Calculated properties

At the HISS level, chromium substituting for iron (Cr_{Fe}) in FePd5Au2 (space group I4/mmm, tetragonal) (1/4 substitution) shows a density of states within about 0.4 eV of the Fermi level of 0.377 states/eV per atom, a spin polarisation near the Fermi level of -19.20 % and a largest spin moment on one atom of 3.926 μB.
According to DFT (LDA), Co4GaAl3 (space group Pmmm) has a density of states within about 0.4 eV of the Fermi level of 0.550 states/eV per atom.
According to DFT-PBEsol, Sc2Ti2SiGe (space group Imma, orthorhombic) has a density of states within about 0.4 eV of the Fermi level of 0.909 states/eV per atom and an energy of mixing from ScTiSi and ScTiGe in the P4/nmm structure of 0.157 meV/atom.
At the DFT-r2SCAN level, a neutral sulfur-site vacancy (V_{S}) (site 1 of 2) in Zr2InS4 (space group P2/m, monoclinic) (supercell of 28 atoms) shows a density of states within about 0.4 eV of the Fermi level of 0.400 states/eV per atom.
At the DFT-r2SCAN level, Sc2ZrNiCu2Al3 (space group Amm2) shows a density of states within about 0.4 eV of the Fermi level of 0.531 states/eV per atom.
According to r2SCAN+SOC, Ba2AlTe4 (space group P2_1/m, monoclinic) (remark: doubtful) has a density of states within about 0.4 eV of the Fermi level of 0.037 states/eV per atom.
At the HSE12s level, LaPt2Zn2 (space group I4/mmm, tetragonal) shows a density of states within about 0.4 eV of the Fermi level of 0.373 states/eV per atom.
At the DFT-PBEsol level, a neutral scandium-site vacancy (V_{Sc}) in Mg7Sc (space group I4/mmm, tetragonal) (supercell of 72 atoms) shows a density of states within about 0.4 eV of the Fermi level of 0.560 states/eV per atom.